## scandium carbodiimide [C2/m, No. 12]
DFT (r2SCAN) results
highest polar longitudinal frequency: 2265 cm-1

## cesium manganese bromide [P63/mmc, No. 194]
r²SCAN+U+rVV10 and HSE06 results
highest polar longitudinal frequency: 216 cm-1

## NaAlP2S6 [Fdd2, No. 43]
DFT (r2SCAN) results
highest polar longitudinal frequency: 617 cm-1

## beta-magnesium orthosilicate
DFT (r2SCAN) results
highest polar longitudinal frequency: 1042 cm-1

## RbGa3(SeO3)2F6 [P63mc, No. 186]
DFT (r2SCAN) results
highest polar longitudinal frequency: 901 cm-1

## Cs2KNiF6 [I4/mmm, No. 139]
r²SCAN+U and HSE06 results
highest polar longitudinal frequency: 642 cm-1

## CaTi2O4 [Cmcm]
PBEsol+U results
highest polar longitudinal frequency: 745 cm-1

## MnGa2MoO6 [C2/c]
r²SCAN+U and HSE06 results
highest polar longitudinal frequency: 800 cm-1

## CaSb2S4 [C2, No. 5]
r²SCAN and r²SCAN+rVV10 results
highest polar longitudinal frequency: 361 cm-1

## Cu2ZnSnS4 [I-4]
DFT (r2SCAN) results
highest polar longitudinal frequency: 358 cm-1

## BiOS [I4/mmm, No. 139]
r²SCAN and r²SCAN+rVV10 results
highest polar longitudinal frequency: 510 cm-1

## PdP2S6 [C2, No. 5]
r²SCAN and r²SCAN+rVV10 results
highest polar longitudinal frequency: 596 cm-1

## Ba5Mo2O10 [Cc, No. 9]
r²SCAN+U and PBEsol+U results
highest polar longitudinal frequency: 777 cm-1

## Ca3Ta2O8 [Cmce, No. 64]
DFT (r2SCAN) results
highest polar longitudinal frequency: 871 cm-1

## rubidium cobalt trichloride [P63/mmc, No. 194]
r²SCAN+U+rVV10 and HSE06 results
highest polar longitudinal frequency: 286 cm-1

## Mg7SiN6 [Ibam]
DFT (r2SCAN) results
highest polar longitudinal frequency: 921 cm-1

## CuBSeS [Cc]
DFT (r2SCAN) results
highest polar longitudinal frequency: 649 cm-1

## chalcocyanite (copper sulfate)
r²SCAN and HSE06 results
highest polar longitudinal frequency: 1294 cm-1

## zinc metavanadate [Pbcn, No. 60]
DFT (r2SCAN) results
highest polar longitudinal frequency: 928 cm-1

## DyMoO4Br [P-1, No. 2]
DFT (r2SCAN) results
highest polar longitudinal frequency: 980 cm-1

## SeF [P1, No. 1]
r²SCAN and r²SCAN+rVV10 results
highest polar longitudinal frequency: 687 cm-1

## TiO(IO3)2 [Cmc21, No. 36]
r²SCAN and r²SCAN+rVV10 results
highest polar longitudinal frequency: 883 cm-1

## Sr2Hf3O8 [C2/m, No. 12]
DFT (r2SCAN) results
highest polar longitudinal frequency: 659 cm-1

## Ag2MgSnSe4 [I-4, No. 82]
r²SCAN and r²SCAN+rVV10 results
highest polar longitudinal frequency: 298 cm-1